DFT results

[CCSD(T)//ωB97X-D3(BJ)] BH2(NH3) + H channel of gas-phase BH3(NH3) dissociation (remark: not checked against measurements): bond dissociation energy D_0 = 4.33 eV
[ωB97M-V/SMD//B3LYP-D4 with no outer waters] [SiF(OH)4]⁻ + HF = [SiF2(OH)3]⁻ + H2O (aqueous) (remark: not checked against measurements, and ωB97M-V/SMD's mean absolute error on binding constants is 8.1 log units): log Keq at 25 °C = 11.4, standard reaction free energy ΔG° at 25 °C = -64.9 kJ mol⁻¹
[CCSD(T)//PBE0-D3(BJ)] gas-phase reaction S(OiPr)2 → SH(OiPr) + Me2CO (remark: not checked against measurements): enthalpy of activation, ΔH‡, at T = 298 K for one step = 213.7 kJ mol⁻¹
[LAK] orthorhombic Ga3Ni5 (No. 65), r2SCAN cell and atomic positions, with b > a > c: product of bulk resistivity and electron mean free path for current along a, with constant mean free path = 11.0 ×10⁻¹⁶ Ω m², ρ₀λ product along b (constant mean free path approximation) = 17.4 ×10⁻¹⁶ Ω m², ρλ along the c axis at constant λ = 12.7 ×10⁻¹⁶ Ω m², constant-mean-free-path ρλ (harmonic mean over the three principal axes) = 13.2 ×10⁻¹⁶ Ω m²
[r2SCAN] In-Ga-Zn oxide (amorphous, 2:1:2 metal atomic ratio), 91 O atoms, pristine, quenched model 3 (remark: not checked against measurements; a learned potential made the glass): SD over atoms of the O 1s chemical shift (initial state) = 0.32 eV, most negative O 1s core-level binding-energy shift from the average (initial-state approximation) = -0.75 eV, maximum initial-state O 1s CLS (site BE minus the atoms' mean BE) = 0.59 eV
[harmonic transition-state theory on optB88-vdW//rev-vdW-DF2] dissociation of adsorbed AlH2Br into adsorbed AlHBr and H on W(110) (remark: the same calculation in rev-vdW-DF2 missed its lab check on barriers): log10(k1/s⁻¹), forward step, T = 200 °C = 12.8, log10(k1/s⁻¹), forward step, T = 300 °C = 12.8, log10(k1/s⁻¹), forward step, T = 400 °C = 12.8, 300 °C reverse rate constant per site at unit coverages, log10(k/s⁻¹) = 11.4, log₁₀ of the surface reaction probability per collision from the gas phase at 300 °C = 0.0
[LDA] an SnS-type monolayer of SnTe, at +2% strain along the armchair axis with the other axis held, relaxed from a polar start (remark: not checked against measurements): 2D membrane stress in the armchair (AC) direction (+ tensile, − compressive) = 0.81 N/m, normal component of the 2D stress tensor along zigzag (tension-positive convention) = 0.48 N/m
[r2SCAN-D4//ωB97X-D3(BJ)] dissociative electron attachment to gas-phase MgHCl yielding Cl⁻ and MgH (remark: not checked against measurements): thermochemical threshold Eth(0 K) = 1.25 eV
[RPBE//rev-vdW-DF2] reaction Ru(Cp)* + H* → Ru* + CpH* on Ru(10-11) (remark: this method puts whole depositions too far uphill): reaction energy relative to isolated adsorbed species, without coadsorbate interactions = 1.11 eV
[B3LYP-D4/C-PCM with 12 explicit outer waters] [Sc(H3SiO4)(H2O)5]²⁺ complex in water, octahedral, singlet, ligand bound by 1 O, protonated at O ×3; ligand, in any protonation state: silicate: average distance from scandium to the oxygen donor atoms of the ligand = 1.956 Å, d_avg(Sc–OH₂) = 2.177 Å, number of H-bonds donated to outer-shell waters = 11, number of hydrogen bonds accepted from outer-sphere water molecules = 4
[PBEsol] Au self-diffusion along the Σ11 (113)[1-10] symmetric tilt grain boundary in fcc Au (remark: the same calculation in r2SCAN missed its lab check): energy of formation of an Au vacancy = 0.60 eV, SIA formation energy of Au = 2.19 eV
[HSE06] diamond cubic Si, interstitial Pd (Pd_i) diffusion, path: the lowest for long-range travel, charge 0 (remark: the same calculation in r2SCAN missed its lab check): activation volume for migration (positive when the barrier increases with pressure) = 4.8 Å^3, rate of change of the diffusion barrier with equibiaxial tensile strain in the (001) plane = -37 meV/%, lower limit over orientations of the slope of hopping barrier versus tensile strain, uniaxial loading along [110] = -27 meV/%, upper limit over orientations of the slope of hopping barrier versus tensile strain, uniaxial loading along [110] = -7 meV/%